First-principles data

r2SCAN+rVV10 run on Na₂RbCsCl₄ (P2/m) finished: m*h (2° off [101]) = 1.3 m₀, effective mass of holes in the b direction = 5.5 m₀, m*h (5° off [101̄]) = 16 m₀
r²SCAN run on Hf₂ON₂ (P1) finished: m*h (11° off [011]) = 1.0 m₀, m*h (11° off [011̄]) = 2.7 m₀, hole mass 6° off the bc-plane normal = 3.5 m₀
r²SCAN run on Ca₃Be₆B₅O₁₆F (P6₃/m) finished: in-plane (ab) hole effective mass = 24 m₀, hole eff. mass (c direction) = 1.2 m₀
r²SCAN run on CrRb₂Te₃O₁₂ (R3̄m) finished: in-plane (ab) hole effective mass = 5.7 m₀, hole eff. mass (c direction) = 3.7 m₀
r²SCAN run on Sc3SbO7 (Cmcm) finished: effective mass of holes in the a direction = 0.80 m₀, hole eff. mass (c direction) = 2.2 m₀, effective mass of holes in the b direction = 3.2 m₀
r2SCAN+rVV10 run on CdTl₂GeBr₆ (R3) finished: in-plane (ab) hole effective mass = 0.83 m₀, hole eff. mass (c direction) = 0.92 m₀
r²SCAN run on RbHSO₄ (Pc) finished: effective mass of holes in the b direction = 11 m₀
r2SCAN+U run on Pt₃Ni₂O₈ (C2/m) finished: mh* (3° from c*) = 1.1 m₀, hole effective mass at 3° from the a axis = 2.5 m₀, effective mass of holes in the b direction = 2.6 m₀
r²SCAN run on WMnN₂ (Pbcm) finished: effective mass of holes in the a direction = 1.1 m₀, effective mass of holes in the b direction = 1.6 m₀, hole eff. mass (c direction) = 1.8 m₀
r²SCAN run on Pb₂Tl₂TeO₆ (C2/m) finished: effective mass of holes in the b direction = 0.59 m₀, hole mass 4° off the bc-plane normal = 1.2 m₀, effective mass of holes at 4° to the c-axis = 9.9 m₀
r²SCAN run on Al₂PbO₅ (Cmcm) finished: hole eff. mass (c direction) = 0.75 m₀, effective mass of holes in the b direction = 5.0 m₀, effective mass of holes in the a direction = 7.7 m₀
r2SCAN+rVV10 run on CdBr2·2H2O (C2/m) finished: effective mass of holes at 26° to the c-axis = 0.71 m₀, m*h (5° off [101]) = 1.2 m₀
r2SCAN+rVV10 run on CsPu2Cl7 (Cmmm) finished: effective mass of holes in the b direction = 44 m₀
r²SCAN run on Sr₁₀N₅BrCl₄ (R3̄m) finished: in-plane (ab) hole effective mass = 10 m₀
r2SCAN+U run on NiCu₂SiO₅ (C2/m) finished: effective mass of holes in the b direction = 3.0 m₀, hole mass 22° off the bc-plane normal = 5.5 m₀, effective mass of holes at 22° to the c-axis = 7.8 m₀
r2SCAN+rVV10 run on K6Tl3Cl14 (P3) finished: in-plane (ab) hole effective mass = 24 m₀, hole eff. mass (c direction) = 42 m₀
r2SCAN+U run on MoCrAcO₆ (P312) finished: in-plane (ab) hole effective mass = 1.7 m₀, hole eff. mass (c direction) = 3.1 m₀
r²SCAN run on Mg2In3VS8 (R-3m) finished: in-plane (ab) hole effective mass = 2.5 m₀, hole eff. mass (c direction) = 9.8 m₀
r2SCAN+rVV10 run on Ta3SeI7 (P63mc) finished: in-plane (ab) hole effective mass = 12 m₀, hole eff. mass (c direction) = 9.6 m₀
r2SCAN+rVV10 run on Cs2CoRhS4 (Fddd) finished: effective mass of holes in the a direction = 0.40 m₀, hole eff. mass (c direction) = 16 m₀, effective mass of holes in the b direction = 41 m₀
r2SCAN+rVV10 run on RhTl₂LiBr₆ (P3̄m1) finished: in-plane (ab) hole effective mass = 1.8 m₀, hole eff. mass (c direction) = 3.2 m₀
r²SCAN run on GaLiF₄ (Cmmm) finished: effective mass of holes in the a direction = 3.1 m₀, hole eff. mass (c direction) = 4.2 m₀, effective mass of holes in the b direction = 5.2 m₀
r2SCAN+rVV10 run on PtGeF₆ (C2/m) finished: hole mass 20° off the bc-plane normal = 9.9 m₀, effective mass of holes in the b direction = 13 m₀, effective mass of holes at 20° to the c-axis = 18 m₀
r²SCAN run on Ca₂NCl (R3̄m) finished: in-plane (ab) hole effective mass = 4.0 m₀, hole eff. mass (c direction) = 28 m₀